First-principles data

At the r²SCAN+U level, BiNiO(AsO4) (P-1) (at 600 K) shows an a-axis κ$_{ph}$ within one 100 nm crystallite of 1.9 W m-1 K-1, an intragrain lattice thermal conductivity along b for a grain size of 100 nm of 2.0 W m-1 K-1 and a phonon thermal conductivity in the c direction inside one 100 nm grain of 1.9 W m-1 K-1.
At the r²SCAN+rVV10 level, orthorhombic CsP$_7$ (Pbcm) (for T = 300 K) shows an a-axis κ$_{ph}$ within one 100 nm crystallite of 0.44 W m-1 K-1, an intragrain lattice thermal conductivity along b for a grain size of 100 nm of 0.41 W m-1 K-1 and a phonon thermal conductivity in the c direction inside one 100 nm grain of 2.0 W m-1 K-1.
According to r²SCAN, monoclinic CuO$_{10}$P$_2$Ti$_2$ (P2$_1$/c) (for T = 300 K) has an a-axis κ$_{ph}$ within one 100 nm crystallite of 2.9 W m-1 K-1, an intragrain lattice thermal conductivity along b for a grain size of 100 nm of 3.3 W m-1 K-1 and a phonon thermal conductivity in the c direction inside one 100 nm grain of 2.6 W m-1 K-1.
At the r²SCAN level, high-temperature B$_3$Ba$_3$O$_9$Y (for T = 300 K) shows an a-axis κ$_{ph}$ within one 100 nm crystallite of 1.3 W m-1 K-1, an intragrain lattice thermal conductivity along b for a grain size of 100 nm of 1.3 W m-1 K-1 and a phonon thermal conductivity in the c direction inside one 100 nm grain of 1.5 W m-1 K-1.
At the r²SCAN level, monoclinic FO$_3$SeY (P2$_1$/c) (for T = 300 K) shows an a-axis κ$_{ph}$ within one 100 nm crystallite of 2.6 W m-1 K-1, an intragrain lattice thermal conductivity along b for a grain size of 100 nm of 2.2 W m-1 K-1 and a phonon thermal conductivity in the c direction inside one 100 nm grain of 2.1 W m-1 K-1.
At the r²SCAN+rVV10 level, monoclinic SSeZr (P2$_1$/m) (for T = 600 K) shows an a-axis κ$_{ph}$ within one 100 nm crystallite of 3.5 W m-1 K-1, an intragrain lattice thermal conductivity along b for a grain size of 100 nm of 3.8 W m-1 K-1 and a phonon thermal conductivity in the c direction inside one 100 nm grain of 0.71 W m-1 K-1.
According to r²SCAN, rhombohedral F$_4$La$_2$S (R$\bar{3}$m) (for T = 300 K) has an a-axis κ$_{ph}$ within one 100 nm crystallite of 2.7 W m-1 K-1, an intragrain lattice thermal conductivity along b for a grain size of 100 nm of 2.7 W m-1 K-1 and a phonon thermal conductivity in the c direction inside one 100 nm grain of 1.9 W m-1 K-1.
According to r²SCAN, monoclinic Cu$_2$HgSSe$_3$Sn (Cm) (for T = 300 K) has an a-axis κ$_{ph}$ within one 100 nm crystallite of 1.0 W m-1 K-1, an intragrain lattice thermal conductivity along b for a grain size of 100 nm of 0.99 W m-1 K-1 and a phonon thermal conductivity in the c direction inside one 100 nm grain of 0.85 W m-1 K-1.
According to r²SCAN+rVV10, triclinic S$_3$Sb$_2$ (P$\bar{1}$) (for T = 300 K) has an a-axis κ$_{ph}$ within one 100 nm crystallite of 0.71 W m-1 K-1, an intragrain lattice thermal conductivity along b for a grain size of 100 nm of 0.75 W m-1 K-1 and a phonon thermal conductivity in the c direction inside one 100 nm grain of 0.44 W m-1 K-1.
At the r²SCAN+rVV10 level, Sr4SiP4 (P42/nmc) (at 600 K) shows an a-axis κ$_{ph}$ within one 100 nm crystallite of 1.4 W m-1 K-1, an intragrain lattice thermal conductivity along b for a grain size of 100 nm of 1.4 W m-1 K-1 and a phonon thermal conductivity in the c direction inside one 100 nm grain of 1.4 W m-1 K-1.
According to r²SCAN, post-perovskite CaO$_3$Sn (for T = 300 K) has an a-axis κ$_{ph}$ within one 100 nm crystallite of 14 W m-1 K-1, an intragrain lattice thermal conductivity along b for a grain size of 100 nm of 4.7 W m-1 K-1 and a phonon thermal conductivity in the c direction inside one 100 nm grain of 8.2 W m-1 K-1.
According to r²SCAN+rVV10, tetragonal AgAlMg$_2$Te$_4$ (I$\bar{4}$2m) (for T = 300 K) has an a-axis κ$_{ph}$ within one 100 nm crystallite of 1.5 W m-1 K-1, an intragrain lattice thermal conductivity along b for a grain size of 100 nm of 1.5 W m-1 K-1 and a phonon thermal conductivity in the c direction inside one 100 nm grain of 1.4 W m-1 K-1.
At the r²SCAN level, rhombohedral CSeY$_2$ (R3m) (for T = 600 K) shows an a-axis κ$_{ph}$ within one 100 nm crystallite of 3.9 W m-1 K-1, an intragrain lattice thermal conductivity along b for a grain size of 100 nm of 3.9 W m-1 K-1 and a phonon thermal conductivity in the c direction inside one 100 nm grain of 3.1 W m-1 K-1.
At the r²SCAN level, monoclinic Ca$_3$N$_2$ (C2/m) (for T = 300 K) shows an a-axis κ$_{ph}$ within one 100 nm crystallite of 2.7 W m-1 K-1, an intragrain lattice thermal conductivity along b for a grain size of 100 nm of 3.0 W m-1 K-1 and a phonon thermal conductivity in the c direction inside one 100 nm grain of 2.2 W m-1 K-1.
At the r²SCAN+rVV10 level, rhombohedral Al$_2$Mg$_3$Se$_6$ (R3) (for T = 600 K) shows an a-axis κ$_{ph}$ within one 100 nm crystallite of 1.5 W m-1 K-1, an intragrain lattice thermal conductivity along b for a grain size of 100 nm of 1.5 W m-1 K-1 and a phonon thermal conductivity in the c direction inside one 100 nm grain of 1.5 W m-1 K-1.
At the r²SCAN level, CuAs2O6 (C2/m) (at 600 K) shows an a-axis κ$_{ph}$ within one 100 nm crystallite of 6.6 W m-1 K-1, an intragrain lattice thermal conductivity along b for a grain size of 100 nm of 6.6 W m-1 K-1 and a phonon thermal conductivity in the c direction inside one 100 nm grain of 3.3 W m-1 K-1.